Computed values

compound	symmetry	system	method	result	measured
Y2CN2O2	P-3m1	-	r2SCAN meta-GGA	cell parameter a 3.708 Å; length of lattice vector c 8.180 Å; mass density 4.260 g/cm^3; average nearest-neighbor distance ⟨d$_{NN}$⟩ 1.797 Å	-
In$_2$SiS	R-3m	-	r2SCAN meta-GGA	cell parameter a 3.880 Å; length of lattice vector c 20.07 Å; mass density 5.517 g/cm^3; average nearest-neighbor distance ⟨d$_{NN}$⟩ 2.778 Å	-
Ta$_2$O$_5$ (tantalum(V) oxide)	Cmmm	-	HSE06 hybrid DFT	cell parameter a 3.836 Å; unit cell dimension b 13.02 Å; length of lattice vector c 3.849 Å; mass density 7.634 g/cm^3; average nearest-neighbor distance ⟨d$_{NN}$⟩ 1.931 Å; min. Ta–1NN distance 1.897 Å	Ta2O5 (rhombic): density 8.2 g/cm³
In$_3$P$_2$Sb	I-4m2	at 3 gigapascals	r2SCAN meta-GGA	cell parameter a 4.266 Å; length of lattice vector c 18.05 Å; mass density 5.342 g/cm^3; average nearest-neighbor distance ⟨d$_{NN}$⟩ 2.581 Å; min. In–1NN distance 2.548 Å; longest In–neighbour distance in the first coordination sphere 2.738 Å	-
ordered Cd$_{0.25}$Hg$_{0.75}$O	Pm	+1% (010) biaxial strain	r²SCAN+D3(BJ)	cell parameter a 3.510 Å; unit cell dimension b 5.180 Å; length of lattice vector c 6.909 Å; mass density 10.47 g/cm^3; average nearest-neighbor distance ⟨d$_{NN}$⟩ 2.056 Å; min. O–1NN distance 2.019 Å	-
ordered NbOI$_{0.5}$Br$_{1.5}$	P1	-	r²SCAN+D3(BJ)	cell parameter a 3.882 Å; unit cell dimension b 7.174 Å; length of lattice vector c 7.378 Å; mass density 5.049 g/cm^3; average nearest-neighbor distance ⟨d$_{NN}$⟩ 2.251 Å; min. O–1NN distance 1.819 Å	-
ordered Sc$_{0.5}$Al$_{0.5}$N	C2/m	-	r2SCAN meta-GGA	cell parameter a 10.06 Å; unit cell dimension b 3.032 Å; length of lattice vector c 5.292 Å; mass density 4.168 g/cm^3; average nearest-neighbor distance ⟨d$_{NN}$⟩ 2.095 Å; angle between the a and c axes of the conventional cell 99.59 °	-
Zr$_3$ScO	Pm-3m	-	r2SCAN meta-GGA	cell parameter a 4.550 Å; mass density 5.899 g/cm^3; average nearest-neighbor distance ⟨d$_{NN}$⟩ 2.464 Å	-
Ti$_2$ScMgN	P4/mmm	-	r2SCAN meta-GGA	cell parameter a 4.205 Å; length of lattice vector c 4.445 Å; mass density 3.782 g/cm^3; average nearest-neighbor distance ⟨d$_{NN}$⟩ 2.301 Å	-
InAuTi	F-43m	-	r2SCAN meta-GGA	cell parameter a 6.294 Å; mass density 9.579 g/cm^3; average nearest-neighbor distance ⟨d$_{NN}$⟩ 2.726 Å; min. Ti–1NN distance 2.726 Å; longest Ti–neighbour distance in the first coordination sphere 2.726 Å	-
InNi	P6$_3$/mmc	-	r2SCAN meta-GGA	cell parameter a 4.001 Å; length of lattice vector c 4.998 Å; mass density 8.316 g/cm^3; average nearest-neighbor distance ⟨d$_{NN}$⟩ 2.563 Å; average distance d$_{avg}$ from In to the 6 nearest atoms 2.626 Å	-
ordered Mg$_{0.75}$Zn$_{0.25}$O	C2/m	-0.75% (100) biaxial strain	r2SCAN meta-GGA	cell parameter a 9.914 Å; unit cell dimension b 2.961 Å; length of lattice vector c 5.124 Å; mass density 4.535 g/cm^3; average nearest-neighbor distance ⟨d$_{NN}$⟩ 2.091 Å; min. O–1NN distance 2.082 Å	-
La$_3$P$_2$Se	C2/m	-	r2SCAN meta-GGA	cell parameter a 7.433 Å; unit cell dimension b 12.93 Å; length of lattice vector c 4.287 Å; mass density 5.501 g/cm^3; average nearest-neighbor distance ⟨d$_{NN}$⟩ 2.996 Å; average distance d$_{avg}$ from P to the 6 nearest atoms 3.014 Å	-
GaCdAuTe$_3$	P1	-	r2SCAN meta-GGA	cell parameter a 4.484 Å; unit cell dimension b 6.381 Å; length of lattice vector c 7.729 Å; mass density 6.620 g/cm^3; average nearest-neighbor distance ⟨d$_{NN}$⟩ 2.682 Å; average distance d$_{avg}$ from Au to the 4 nearest atoms 2.735 Å	-
Cd$_2$SnSSe$_2$	P3m1	-	r2SCAN meta-GGA	cell parameter a 4.057 Å; length of lattice vector c 9.874 Å; mass density 6.294 g/cm^3; average nearest-neighbor distance ⟨d$_{NN}$⟩ 2.826 Å	-
SiC (silicon carbide)	P4$_2$/mnm	-0.8% (001) biaxial strain	r2SCAN meta-GGA	cell parameter a 5.245 Å; length of lattice vector c 3.083 Å; mass density 3.140 g/cm^3; average nearest-neighbor distance ⟨d$_{NN}$⟩ 1.853 Å; min. Si–1NN distance 1.853 Å; longest Si–neighbour distance in the first coordination sphere 1.896 Å	unstrained SiC (carborundum): density 3.17 g/cm³
RbKLi2Se2	P4mm	-	r2SCAN meta-GGA	cell parameter a 4.553 Å; length of lattice vector c 7.403 Å; mass density 3.207 g/cm^3; average nearest-neighbor distance ⟨d$_{NN}$⟩ 2.896 Å	-
CoGa2	P4/mmm	-	r2SCAN meta-GGA	cell parameter a 4.086 Å; length of lattice vector c 2.625 Å; mass density 7.518 g/cm^3; average nearest-neighbor distance ⟨d$_{NN}$⟩ 2.428 Å; min. Co–1NN distance 2.428 Å; longest Co–neighbour distance in the first coordination sphere 2.625 Å	-
SnSi$_6$C	P-42m	-	r2SCAN meta-GGA	cell parameter a 5.345 Å; length of lattice vector c 5.227 Å; mass density 3.327 g/cm^3; average nearest-neighbor distance ⟨d$_{NN}$⟩ 2.167 Å	-
PtB (platinum monoboride)	P6$_3$/mmc	-	r2SCAN meta-GGA	cell parameter a 3.714 Å; length of lattice vector c 3.684 Å; mass density 15.54 g/cm^3; average nearest-neighbor distance ⟨d$_{NN}$⟩ 2.088 Å	a = 3.358, c = 4.058 Å (anti-NiAs type, 298 K), density 17.25 g/cm³ (hexagonal, theoretical density)
InBiO4	Cmmm	-1.5% biaxial strain in the (001) plane	r2SCAN meta-GGA	cell parameter a 6.693 Å; unit cell dimension b 6.946 Å; length of lattice vector c 3.387 Å; mass density 8.180 g/cm^3; average nearest-neighbor distance ⟨d$_{NN}$⟩ 2.091 Å; min. O–1NN distance 2.037 Å	-
IrLa$_2$Ca	R3m	at 2 gigapascals	r2SCAN meta-GGA	cell parameter a 4.149 Å; length of lattice vector c 28.20 Å; mass density 6.046 g/cm^3; average nearest-neighbor distance ⟨d$_{NN}$⟩ 3.111 Å; min. Ir–1NN distance 2.834 Å; longest Ir–neighbour distance in the first coordination sphere 2.845 Å	-
Al$_2$NP	R3m	-3.6% (0001) biaxial strain	r²SCAN+D3(BJ)	cell parameter a 3.319 Å; length of lattice vector c 17.60 Å; mass density 2.936 g/cm^3; average nearest-neighbor distance ⟨d$_{NN}$⟩ 1.996 Å; min. P–1NN distance 2.215 Å; longest P–neighbour distance in the first coordination sphere 2.323 Å	-
SnPb$_2$Mg$_2$S$_5$	R3m	-	r2SCAN meta-GGA	cell parameter a 3.966 Å; length of lattice vector c 49.84 Å; mass density 5.445 g/cm^3; average nearest-neighbor distance ⟨d$_{NN}$⟩ 2.772 Å; min. Sn–1NN distance 2.870 Å; longest Sn–neighbour distance in the first coordination sphere 2.908 Å	-